Calculated properties

a single Bi adatom on Pt(100)
functional: transition-state theory on r2SCAN+rVV10
remark: this method missed its lab check on barriers
rate per path of hopping in the easiest direction (25 °C): 1.6e-06 s⁻¹
rate per path of hopping in the easiest direction (100 °C): 0.0069 s⁻¹
rate per path of hopping in the easiest direction (250 °C): 94 s⁻¹
rate per path of hopping in the easiest direction (400 °C): 18000 s⁻¹

Zr adatom on Hf(0001)
functional: transition-state theory on PBEsol
remark: the same calculation in r2SCAN+rVV10 missed its lab check on barriers; only a scale, as the barrier is under 3 kT
rate per path of hopping in the easiest direction (25 °C): 2.8e+11 s⁻¹
rate per path of hopping in the easiest direction (100 °C): 3.9e+11 s⁻¹
rate per path of hopping in the easiest direction (250 °C): 5.6e+11 s⁻¹
rate per path of hopping in the easiest direction (400 °C): 6.9e+11 s⁻¹

isolated Au adatom on Al(111) under 1.5% biaxial compressive strain
functional: transition-state theory on RPBE with r2SCAN+rVV10's prefactor
remark: not checked against measurements; only a scale, as the barrier is under 3 kT
rate per path of hopping in the easiest direction (250 °C): 1e+11 s⁻¹
rate per path of hopping in the easiest direction (400 °C): 1.8e+11 s⁻¹

Sb adatom on Re(0001)
functional: transition-state theory on RPBE with r2SCAN+rVV10's prefactor
remark: the same calculation in r2SCAN+rVV10 missed its lab check on barriers
rate per path of hopping in the easiest direction (25 °C): 1.4e+10 s⁻¹
rate per path of hopping in the easiest direction (100 °C): 3.5e+10 s⁻¹

S adatom on Cu(110)
functional: transition-state theory on r2SCAN+rVV10
remark: this method missed its lab check on barriers
rate per path of hopping in the easiest direction (25 °C): 400000 s⁻¹
rate per path of hopping in the easiest direction (100 °C): 9.7e+06 s⁻¹
rate per path of hopping in the easiest direction (250 °C): 3.6e+08 s⁻¹
rate per path of hopping in the easiest direction (400 °C): 2.7e+09 s⁻¹

single Cr atom adsorbed on monolayer 1T-SnS2
functional: transition-state theory on rev-vdW-DF2 with r2SCAN+rVV10's prefactor
remark: the same calculation in r2SCAN+rVV10 missed its lab check on barriers; a closer site of lower spin may have been missed; the program warned about an electronic state
rate per path of hopping in the easiest direction (25 °C): 2.2e-09 s⁻¹
rate per path of hopping in the easiest direction (100 °C): 5.1e-05 s⁻¹
rate per path of hopping in the easiest direction (250 °C): 5.0 s⁻¹
rate per path of hopping in the easiest direction (400 °C): 2900 s⁻¹

a single Rh adatom on Ag(111)
functional: transition-state theory on r2SCAN+rVV10
remark: this method missed its lab check on barriers; only a scale, as the barrier is under 3 kT
rate per path of hopping in the easiest direction (25 °C): 3.7e+11 s⁻¹
rate per path of hopping in the easiest direction (100 °C): 5.1e+11 s⁻¹
rate per path of hopping in the easiest direction (250 °C): 7.4e+11 s⁻¹
rate per path of hopping in the easiest direction (400 °C): 9.1e+11 s⁻¹

a single Sb adatom on Si(111), with one F on each top Si atom
functional: transition-state theory on PBEsol
remark: the same calculation in r2SCAN+rVV10 missed its lab check on barriers; the adatom is metastable, as it's lower once it enters or rearranges the surface; an idealized termination; the prefactor is assumed, and may be tenfold off; only a scale, as the barrier is under 3 kT
rate per path of hopping in the easiest direction (25 °C): 4.7e+12 s⁻¹
rate per path of hopping in the easiest direction (100 °C): 6.3e+12 s⁻¹
rate per path of hopping in the easiest direction (250 °C): 9.3e+12 s⁻¹
rate per path of hopping in the easiest direction (400 °C): 1.2e+13 s⁻¹